{"compound": "wet chemical oxidation of the Si-Si bond in silicon (cluster model Si(OH)F2-SiH3) by aqueous HO2⁻", "system": "3 further explicit waters, etchant at 1 mol/L, multistep oxidation", "method": "ωB97M-V/C-PCM//B3LYP-D4", "remark": "this method missed its lab check; the change with temperature is unreliable", "decadic logarithm of the Eyring–Polanyi rate per bond in s⁻¹ at 80 °C with etchant at 1 mol dm⁻³": 7.7}
{"compound": "aqueous cleavage of the Si-O bond of Si(CH2SiH3)(OH)2-OSiH3 (a cluster model of a low-k film or a silane's monolayer) by HF", "system": "3 further explicit waters, etchant at 1 mol/L, associative path", "method": "LC-ωPBE-D3(BJ)/SMD//B3LYP-D4", "remark": "this method missed its lab check; the change with temperature is unreliable", "decadic logarithm of the Eyring–Polanyi rate per bond in s⁻¹ at 80 °C with etchant at 1 mol dm⁻³": 1.5}